harmonic transition-state theory on rev-vdW-DF2 run on HCOOH* → HCOO* + H* on Ir(111) at a MeCp precoverage of 1.9 nm⁻², simulation cell of 1.61 nm² in the surface plane (remark: this method missed its lab check on clean surfaces' barriers; any barrier to entering the layer is left out) finished: log10 of the reactive sticking coefficient at 300 °C, neglecting site blocking by the layer = 0.0
harmonic transition-state theory on RPBE//rev-vdW-DF2 run on reaction Ru(EtCp)2* → Ru(cyclo[C(CHCH3)CHCHCHCH])(EtCp)* + H* on Ru(0001) precovered with 3.8 CO per nm², simulation cell of 1.59 nm² in the surface plane (remark: any barrier to entering the layer is left out; may be too fast, as any rise to the separated fragments isn't counted) finished: log10 of the reactive sticking coefficient at 300 °C, neglecting site blocking by the layer = -16.1
harmonic transition-state theory on RPBE//rev-vdW-DF2 run on RhCl(PF3)2* dissociation into RhCl(PF3)* and PF3* on Rh(111) with 6.4 preadsorbed CH3 per nm², simulation cell of 1.57 nm² in the surface plane (remark: the barrier may be too high, as the path starts above the reactants' lowest state; any barrier to entering the layer is left out; may be too fast, as any rise to the separated fragments isn't counted) finished: log10 of the reactive sticking coefficient at 300 °C, neglecting site blocking by the layer = -10.4